DFT results

Within HSE06, La3Te4 [#166] (with the lattice vectors of La3Se4) is found to have a density of states within about 0.2 eV of the Fermi level of 0.276 states/eV per atom.
Experiment gives VFe (Pm-3m) an ordered moment of 0.9 μB (for Fe, ordered alloy, sublattice average, slight atomic disorder, neutron diffraction). VFe [#123] was studied in PBEsol, where its density of states within about 0.2 eV of the Fermi level equals 1.324 states/eV per atom, its mean Fermi velocity equals 2.814 10⁵ m/s, its spin polarisation near the Fermi level equals 61.31 % and its largest spin moment on one atom equals 0.984 μB.